First-principles data

Calculations on HfZr3O8 (space group Pmmm) with optB88-vdW yield a calculated band gap of 3.26 eV.

Calculations on rubidium nickel chloride (space group P6_3/mmc, #194) (-1% axial strain in the [0001] direction) with GGA-PBEsol yield a calculated band gap of 0.91 eV.